First-principles data

- Al3CrO6 in Pc: r2SCAN+U and HSE06 static dielectric constant 10.1